Computed values

- tetragonal MoIr2Co in I4/mmm, no. 139, neutral antisite iridium on the molybdenum sublattice (Ir_Mo), 32-atom cell: DFT-PBEsol electronic density of states near the Fermi level (within about 0.4 eV) 1.006 states/eV per atom, spin polarization near the Fermi level -10.70 %, total magnetic moment per cell 9.309 μB, maximum spin magnetic moment on a single atom 1.181 μB
- cubic Hf2Ru6B in Fm-3m, no. 225, gallium-for-boron substitution (Ga_B), 1 in 4: DFT-r2SCAN electronic density of states near the Fermi level (within about 0.4 eV) 1.003 states/eV per atom